Calculated properties

| Crystal | System | Method | Remark | Isotropic hyperfine coupling a_iso(¹H) [MHz] | Principal ¹H hyperfine coupling constant of least magnitude [MHz] | ¹H hyperfine interaction along the principal axis of second-strongest coupling [MHz] | Largest-magnitude principal value of the ¹H hyperfine tensor [MHz] |
|---|---|---|---|---|---|---|---|
| melt-quenched amorphous InGaZnO4 (quench rate 3 K/ps) | H atom (neighbours Zn at 1.77 Å (which has 4 O), Ga at 2.09 Å (4 O); nearest O at 2.22 and 2.26 Å) with the most spin in its sphere at interstitial H (charge 0; as H on metal; nearest metals Zn at 1.8 Å, Ga at 2.1 Å, Ga at 2.4 Å, Ga at 2.6 Å and Ga at 3.3 Å) | DFT-r2SCAN | a learned potential made the glass; the structure isn't a minimum in HSE06; this form is never the stable one in HSE06 | 971 | 968 | 970 | 973 |